Calculated properties

ErCuSn [P63/mmc, no. 194] by r2SCAN → mean Bader effective charge Q_B of Er 1.57 e, mean Bader effective charge Q_B of Cu -0.54 e, mean Bader effective charge Q_B of Sn -1.03 e
Pt2HfSn [Cmcm, no. 63] by r2SCAN → mean Bader effective charge Q_B of Pt -1.29 e, mean Bader effective charge Q_B of Hf 1.94 e, mean Bader effective charge Q_B of Sn 0.64 e
Ca5P3F [P63/mcm, no. 193] by r2SCAN → mean Bader effective charge Q_B of Ca 1.42 e, mean Bader effective charge Q_B of P -2.06 e, mean Bader effective charge Q_B of F -0.91 e
Ba2Fe7O18 [P-1, no. 2] by r2SCAN+U → mean Bader effective charge Q_B of Ba 1.69 e, mean Bader effective charge Q_B of Fe 1.98 e, mean Bader effective charge Q_B of O -0.96 e
MgAgInSn [Cm, no. 8] by r2SCAN → mean Bader effective charge Q_B of Mg 1.54 e, mean Bader effective charge Q_B of Ag -0.73 e, mean Bader effective charge Q_B of In -0.05 e, mean Bader effective charge Q_B of Sn -0.76 e
ZnMnSnS4 [Imma, no. 74] by r2SCAN → mean Bader effective charge Q_B of Zn 0.99 e, mean Bader effective charge Q_B of Mn 1.30 e, mean Bader effective charge Q_B of Sn 1.71 e, mean Bader effective charge Q_B of S -1.00 e
C14H12Cl2Te2 [C2/c, no. 15] by r2SCAN+rVV10 → mean Bader effective charge Q_B of C -0.05 e, mean Bader effective charge Q_B of H 0.07 e, mean Bader effective charge Q_B of Te 0.25 e, mean Bader effective charge Q_B of Cl -0.32 e
La3Co2In7 [Cmmm, no. 65] by r2SCAN → mean Bader effective charge Q_B of La 1.41 e, mean Bader effective charge Q_B of Co -0.53 e, mean Bader effective charge Q_B of In -0.45 e
RbSeS4 [P-1, no. 2] by r2SCAN+rVV10 → mean Bader effective charge Q_B of Rb 0.84 e, mean Bader effective charge Q_B of Se 0.23 e, mean Bader effective charge Q_B of S -0.27 e
Na3GdCl6 [R3, no. 146] by r2SCAN+rVV10 → mean Bader effective charge Q_B of Na 0.89 e, mean Bader effective charge Q_B of Gd 2.11 e, mean Bader effective charge Q_B of Cl -0.79 e
FeNbTe3 [P21/m, no. 11] by r2SCAN+rVV10 → mean Bader effective charge Q_B of Fe 0.38 e, mean Bader effective charge Q_B of Nb 1.24 e, mean Bader effective charge Q_B of Te -0.54 e
YRu2 [Fd-3m, no. 227] by r2SCAN → mean Bader effective charge Q_B of Y 1.62 e, mean Bader effective charge Q_B of Ru -0.81 e
Na2Ta2SeS3 [P3m1] by r2SCAN → mean Bader effective charge Q_B of Na 0.84 e, mean Bader effective charge Q_B of Ta 1.58 e, mean Bader effective charge Q_B of Se -1.11 e, mean Bader effective charge Q_B of S -1.24 e
V12Pt3Ga [Pmmm, no. 47] by r2SCAN → mean Bader effective charge Q_B of V 0.67 e, mean Bader effective charge Q_B of Pt -2.31 e, mean Bader effective charge Q_B of Ga -1.16 e
Sr2(PO4)Cl [Pbcm, no. 57] by r2SCAN → mean Bader effective charge Q_B of Sr 1.67 e, mean Bader effective charge Q_B of P 3.86 e, mean Bader effective charge Q_B of O -1.59 e, mean Bader effective charge Q_B of Cl -0.82 e
Sr2ZnGa [P4/mmm, no. 123] by r2SCAN → mean Bader effective charge Q_B of Sr 1.26 e, mean Bader effective charge Q_B of Zn -1.14 e, mean Bader effective charge Q_B of Ga -1.37 e
Mg6AgIn3 [P21/m, no. 11] by r2SCAN → mean Bader effective charge Q_B of Mg 1.33 e, mean Bader effective charge Q_B of Ag -3.09 e, mean Bader effective charge Q_B of In -1.63 e
YZrIr4 [F-43m, no. 216] by r2SCAN → mean Bader effective charge Q_B of Y 1.72 e, mean Bader effective charge Q_B of Zr 1.73 e, mean Bader effective charge Q_B of Ir -0.86 e
Hf2PdH2 [I4/mmm, no. 139] by r2SCAN → mean Bader effective charge Q_B of Hf 1.60 e, mean Bader effective charge Q_B of Pd -1.67 e, mean Bader effective charge Q_B of H -0.76 e
MgBr2 [P-3m1, no. 164] by r2SCAN+rVV10 → mean Bader effective charge Q_B of Mg 1.71 e, mean Bader effective charge Q_B of Br -0.86 e
Pt2InGe [Pbcm] by r2SCAN → mean Bader effective charge Q_B of Pt -0.77 e, mean Bader effective charge Q_B of In 0.87 e, mean Bader effective charge Q_B of Ge 0.66 e
Pd14AuIn [Amm2] by r2SCAN → mean Bader effective charge Q_B of Pd -0.05 e, mean Bader effective charge Q_B of Au -0.27 e, mean Bader effective charge Q_B of In 0.92 e
Ba2Pt6SnSi [C2/m] by r2SCAN → mean Bader effective charge Q_B of Ba 1.39 e, mean Bader effective charge Q_B of Pt -0.79 e, mean Bader effective charge Q_B of Sn 0.66 e, mean Bader effective charge Q_B of Si 1.32 e
LaAg2Zn3 [Cmcm] by r2SCAN → mean Bader effective charge Q_B of La 1.49 e, mean Bader effective charge Q_B of Ag -0.56 e, mean Bader effective charge Q_B of Zn -0.12 e